CoTe2 (space group P-3m1, #164) was studied in r²SCAN+rVV10, where its bare Drude plasma energy equals 4.64 eV, its smallest principal Drude plasma energy ħω_p equals 3.41 eV, its lowest plasmon energy equals 19.13 eV, its solar absorptance of an opaque sample equals 44 %, its luminous transmittance of a 10 nm thick film equals 23 % and its hyperbolic window width equals 0.00 eV.